DFT results

hexagonal Al2 Ca1 O4 (space group P6322) by a fit to the RPA's screening (on r²SCAN's bands) → screening parameter μ 1.35 Å⁻¹